Simulation summary

Li$_{12}$Mg$_3$Si$_4$ [I-43d, No. 220] / r²SCAN / principal component of the electric field gradient at the lithium site: 0.10 ×10²¹ V/m² / lithium electric field gradient (EFG) asymmetry parameter: 0.47 / unsigned quadrupole coupling constant (QCC) of Li: 0.092 MHz / highest NQR transition frequency for Li: 0.048 MHz / principal component of the electric field gradient at the magnesium site: -0.52 ×10²¹ V/m² / magnesium electric field gradient (EFG) asymmetry parameter: 0.00
La$_{13}$Gd$_3$O$_{24}$ [P1, No. 1] / r²SCAN / electron DOS mass m$_{de}$: 0.68 m_0 / conduction band effective density of states N$_c$ at 300 K: 1.4e+19 per cm³ / separation between the lowest conduction band and the next one of the same spin: 0.31 eV / energy separation to the opposite-spin conduction band minimum: 0.00 eV / hole effective mass: 8.6 m_0 / hole DOS effective mass: 6.2 m_0
Rb$_2$CaCe$_2$Se$_6$ [C2/m, No. 12] / HSE06 / calculated band gap E$_g$: 2.1 eV
Mg2ScMoO6 [P1] / r2SCAN+U / Sc 3d orbital occupancy per atom: 1.2 / occupied Sc 3d band center relative to the valence band maximum: -4.00 eV / Mo 4d orbital occupancy per atom: 3.5 / occupied Mo 4d band center relative to the valence band maximum: -4.92 eV / O 2p orbital occupancy per atom: 5.1 / occupied O 2p band center relative to the valence band maximum: -3.57 eV
Lu3BC3 [Cmcm] / r²SCAN / volume-normalized absorption cross section of a small nanosphere in water (400–700 nm): 13 μm²/μm³ / volume-normalized absorption cross section of a small nanosphere in water (700–1350 nm): 5.2 μm²/μm³
La$_2$Au$_6$Al$_3$ [R-3c, No. 167] / r²SCAN / ε″ (interband, 0.5 eV): 99 / ε″ (interband, 0.75 eV): 68 / ε″ (interband, 1 eV): 43 / ε″ (interband, 1.25 eV): 30 / ε″ (interband, 1.5 eV): 24 / ε″ (interband, 2 eV): 17
AgCrTe2 [R3m] / r2SCAN+rVV10 / linear pressure coefficient of E$_g$: -30.7 meV/GPa / calculated ∂E$_g$/∂(ln V): 1.78 eV / calculated volume deformation potential of the minimum direct band gap: -2.54 eV / slope of ln(magnetic moment) vs. ln(volume): 0.72 / K: 57.9 GPa
Nd7VO4Se8 [Pbam] / r2SCAN shifted to the HSE06 gap / n(0): 2.39 / high-frequency dielectric constant: 5.70 / refractive index at 589 nm: 2.49 / long-wavelength Δn: 0.152 / birefringence at a wavelength of 589 nm: 0.187 / direct optical absorption onset E$_{onset}$ at 1 μm⁻¹: 3.31 eV
TaNb$_6$W [P4/mmm, No. 123] / r²SCAN / free-carrier plasma energy without interband screening: 8.13 eV / lowest-energy plasmon: 11.36 eV / quasi-static Q$_{LSPR}$ (−ε$_1$/ε$_2$) at 633 nm: 0.06 / solar energy absorption of an opaque layer: 32 % / daylight transmittance of a 10 nm film: 22 % / width of the hyperbolic region: 0.00 eV
Mn$_2$FeF$_8$ [I-42m, No. 121] / r2SCAN+U / width of the hyperbolic region: 0.47 eV / ⟨ε$_2$^inter⟩ (800–2500 nm): 1.5
Hf$_2$ZrPd$_4$P$_4$ [Pm, No. 6] / r²SCAN / shortest Pd–P distance: 2.38 Å / shortest Hf–P distance: 2.56 Å / shortest Zr–P distance: 2.67 Å
Zr3Au2Zn9 [Immm] / r²SCAN / PDOS(E$_F$) of zirconium 4d orbitals per eV per atom of Zr: 1.11 / PDOS(E$_F$) of gold 5d orbitals per eV per atom of Au: 0.078 / PDOS(E$_F$) of zinc 3d orbitals per eV per atom of Zn: 0.012
Mg$_7$Zr$_2$ [P-31m, No. 162] / r²SCAN / mean Mg Bader volume: 15.9 Å3 / mean Zr Bader volume: 46.9 Å3
Hf$_2$Pd$_3$Hg [P4mm, No. 99] / r²SCAN / spectral reflectance R(λ) at 450 nm: 45 % / spectral reflectance R(λ) at 550 nm: 42 % / spectral reflectance R(λ) at 633 nm: 41 % / spectral reflectance R(λ) at 650 nm: 41 %
Ca$_2$ScInO$_5$ [Cmc2$_1$, No. 36] / r²SCAN / average net Bader charge per Ca atom: 1.58 e / average net Bader charge per Sc atom: 2.02 e / average net Bader charge per In atom: 1.87 e / average net Bader charge per O atom: -1.41 e
Rh$_2$Ge [Fm-3m, No. 225] / r²SCAN / free-carrier plasma energy without interband screening: 7.43 eV / lowest-energy plasmon: 17.36 eV / quasi-static Q$_{LSPR}$ (−ε$_1$/ε$_2$) at 633 nm: 0.74 / solar energy absorption of an opaque layer: 34 % / daylight transmittance of a 10 nm film: 39 % / ⟨ε$_2$^inter⟩ (800–2500 nm): 15